compound  space group  method  result
rhombohedral Pb3MgSe2Te2  R3m, #160  PBEsol  V/N 28.9 Å3/atom
cubic Mn2OsSn  F-43m, #216  TM  V/N 15.1 Å3/atom
Ag2Zn2TeO6  C2/m  HSE06  calculated smallest direct gap 2.109 eV
trigonal BaInGeH  P3m1, #156  vdW-DF-C09  formation energy from the elements -0.58 eV/atom